Computed values

- monoclinic Sr2HfGeO6 [C2/m]: HSE06+D3 magnetization M 0.00 μB per atom
- monoclinic lithium ruthenium oxide (Li4RuO4) [C2/m]: r2SCAN magnetization M 0.00 μB per atom